Simulation summary

compound  symmetry  functional  formation enthalpy [eV/atom]
rhombohedral Ba$_{2}$HgB$_{2}$O$_{6}$  R$\bar{3}$m, #166  DFT-PBEsol  -2.32